DFT results

Task: estimate the PET-OMat-S (machine-learned potential) result for HgMnTe2 (R3m) (remark: not the ground state).
Answer: bulk modulus 35 GPa

Q: What does GGA-PBEsol give for Ca₂TiMnBi₄ (#115) (remark: doubtful)?
A: The volume is 26.4 Å³ per atom.

Q: What does PBE+D3 give for In3P2As (P3m1)?
A: The formation energy is -0.27 eV per atom.

Task: estimate the GGA-PBEsol result for KLiTa2S6 (Cmmm).
Answer: volume 20.6 Å³ per atom